Simulation summary

AlGaCr [P4_2/mmc, No. 131] was studied in HSE06, where its calculated energy band gap equals 0.00 eV. Within HSE06, Sr2CuTiS5 [Cmc21] is found to have a calculated energy band gap of 0.00 eV. NaCsTe [P4/nmm, No. 129] was studied in GW (G0W0@r2SCAN), where its calculated energy band gap equals 3.85 eV. ZnZrHf2N [Cmcm, No. 63] was studied in r2SCAN, where its calculated energy band gap equals 0.00 eV. Within HSE06, BiIn2Au7 [Cmmm, No. 65] is found to have a calculated energy band gap of 0.00 eV. Cs3AgCd2Br8 [P-3m1] was studied in HSE06, where its calculated energy band gap equals 3.27 eV. RuO2F2 [P4_12_12, No. 92] was studied in r2SCAN, where its calculated energy band gap equals 0.00 eV. Cu2F5 [P-1, No. 2] was studied in r2SCAN, where its calculated energy band gap equals 0.18 eV. SnScRbI6 [P312, No. 149] was studied in HSE06, where its calculated energy band gap equals 2.91 eV. Within r2SCAN, Pd6ZrSc5 [Immm, No. 71] is found to have a calculated energy band gap of 0.00 eV. Within HSE06, Ba2CoNpO6 [Fm-3m] is found to have a calculated energy band gap of 3.07 eV. Al3Au8Ag2 [Cmmm, No. 65] was studied in r2SCAN, where its calculated energy band gap equals 0.00 eV. Tl3Ac [Pm-3m, No. 221] was studied in r2SCAN, where its calculated energy band gap equals 0.00 eV. Sr6CeO8 [Fm-3m] was studied in HSE06, where its calculated energy band gap equals 4.60 eV. Within GW (G0W0@r2SCAN), RuC4O4 [Ibam, No. 72] is found to have a calculated energy band gap of 3.55 eV. Within HSE06, MoNpNaO6 [P-31c, No. 163] is found to have a calculated energy band gap of 1.86 eV. Within HSE06, AmRa2B6O12 [R-3, No. 148] is found to have a calculated energy band gap of 1.19 eV. Within GW (G0W0@r2SCAN), Zn4P6ON12 [I-43m, No. 217] is found to have a calculated energy band gap of 5.14 eV. KPuI6 [R-3] was studied in HSE06, where its calculated energy band gap equals 0.54 eV. Within HSE06, CuP4S3I [Cmce, No. 64] is found to have a calculated energy band gap of 2.46 eV. Within r2SCAN, LiLuC2N4 [Pbcn, No. 60] is found to have a calculated energy band gap of 4.01 eV. Within HSE06, GdNO5H2 [P2_1, No. 4] is found to have a calculated energy band gap of 5.57 eV. Within r2SCAN, YPd3Zn2 [P63/mmc] is found to have a calculated energy band gap of 0.00 eV. ScCsGeS4 [P2_1/m, No. 11] was studied in HSE06, where its calculated energy band gap equals 2.72 eV. Within HSE06, YNaTeSe [R3m, No. 160] is found to have a calculated energy band gap of 1.97 eV. Within HSE06, Nb3SnSe6 [P6_3/mcm, No. 193] is found to have a calculated energy band gap of 0.00 eV. Heusler SnHfPd2 was studied in HSE06, where its calculated energy band gap equals 0.00 eV. Within r2SCAN, IrYLa2Ca [P4/mmm, No. 123] is found to have a calculated energy band gap of 0.00 eV. IrCrGdO6 [P-31c, No. 163] was studied in HSE06, where its calculated energy band gap equals 0.88 eV. Within r2SCAN+rVV10, La6MgGe2Se14 [P3] is found to have a calculated energy band gap of 1.65 eV. Na4CrV3O8 [C2/m] was studied in HSE06, where its calculated energy band gap equals 2.49 eV. Ga4O9B2 [C2/m, No. 12] was studied in r2SCAN, where its calculated energy band gap equals 4.12 eV. In experiments on it, the band gap is 4.46 eV (powder, sol-gel synthesis).